crystal; space group; method; result
orthorhombic GaB2P3; No. 44; MACE-MPA-0 (machine-learned potential); "shear modulus (Hill average) 55.00 GPa; Young's modulus (Hill average) 139.9 GPa; Poisson's ratio (Hill average) 0.272; Vickers hardness (empirical estimate) 8.305 GPa; longitudinal speed of sound in a polycrystal 6.935 km/s; transverse speed of sound in a polycrystal 3.882 km/s"
tetragonal Au6Ag; No. 123; SevenNet-l3i5 (machine-learned potential); "shear modulus (Hill average) 19.19 GPa; Young's modulus (Hill average) 54.48 GPa; elastic constant C11 128.8 GPa; elastic constant C12 110.6 GPa; elastic constant C13 102.7 GPa; elastic constant C33 127.5 GPa"
trigonal MgZn5Se2Te4; No. 156; PET-OMAD-S (machine-learned potential); "shear modulus (Hill average) 20.74 GPa; Young's modulus (Hill average) 54.55 GPa; elastic constant C11 79.64 GPa; elastic constant C12 37.96 GPa; elastic constant C13 28.47 GPa; elastic constant C33 93.78 GPa"
Ti4RuCu; P4/mmm; PET-OMat-S (machine-learned potential); "shear modulus (Hill average) 63.06 GPa; Young's modulus (Hill average) 163.6 GPa; elastic constant C11 244.9 GPa; elastic constant C12 79.95 GPa; elastic constant C13 103.3 GPa; elastic constant C33 162.1 GPa"
rhombohedral BeCd2ZnTe4; No. 160; PET-OMAD-S (machine-learned potential); "shear modulus (Hill average) 18.24 GPa; Young's modulus (Hill average) 48.25 GPa; elastic constant C11 68.74 GPa; elastic constant C12 30.13 GPa; elastic constant C13 30.61 GPa; elastic constant C33 90.95 GPa"
rhombohedral InGeSb2; No. 166; PET-OMat-S (machine-learned potential); "shear modulus (Hill average) 13.76 GPa; Young's modulus (Hill average) 37.80 GPa; elastic constant C11 73.82 GPa; elastic constant C12 37.98 GPa; elastic constant C13 38.69 GPa; elastic constant C33 70.84 GPa"
Al2GaSbAs2; P1; MACE-MPA-0 (machine-learned potential); "shear modulus (Hill average) 31.63 GPa; Young's modulus (Hill average) 81.47 GPa; highest zone-centre vibration of the computed cell 319.7 cm⁻¹; energy of mixing from Al2GaSb3 and Al2GaAs3 in the R3 structure 17.96 meV/atom; Poisson's ratio (Hill average) 0.288; Vickers hardness (empirical estimate) 4.776 GPa"
triclinic ordered WSe0.75S0.75Te0.5; No. 1; SevenNet-0+D3(BJ) (machine-learned potential); "shear modulus (Hill average) 12.61 GPa; Young's modulus (Hill average) 34.85 GPa; highest zone-centre vibration of the computed cell 364.3 cm⁻¹; energy of mixing from W2S3Te and W2Se3Te in the Cm structure 3.657 meV/atom; Poisson's ratio (Hill average) 0.382"
tetragonal Pd7Zn; No. 139; PET-OMAD-S (machine-learned potential); "shear modulus (Hill average) 47.93 GPa; Young's modulus (Hill average) 132.3 GPa; elastic constant C11 215.5 GPa; elastic constant C12 169.7 GPa; elastic constant C13 169.7 GPa; elastic constant C33 212.8 GPa"
rhombohedral LiNbSeO6; No. 146; PET-OMat-S (machine-learned potential); "shear modulus (Hill average) 96.74 GPa; Young's modulus (Hill average) 229.2 GPa; elastic constant C11 230.2 GPa; elastic constant C12 30.02 GPa; elastic constant C13 80.79 GPa; elastic constant C33 260.8 GPa"
Cu2IrMg; P4/mmm; PET-OMAD-S (machine-learned potential); "shear modulus (Hill average) 63.98 GPa; Young's modulus (Hill average) 168.2 GPa; elastic constant C11 194.7 GPa; elastic constant C12 122.7 GPa; elastic constant C13 130.9 GPa; elastic constant C33 200.2 GPa"
MgHg5S5Se; Cm; PET-OMAD-S (machine-learned potential); "shear modulus (Hill average) 14.35 GPa; Young's modulus (Hill average) 39.64 GPa; highest zone-centre vibration of the computed cell 334.2 cm⁻¹; Poisson's ratio (Hill average) 0.382; longitudinal speed of sound in a polycrystal 3.295 km/s; transverse speed of sound in a polycrystal 1.441 km/s"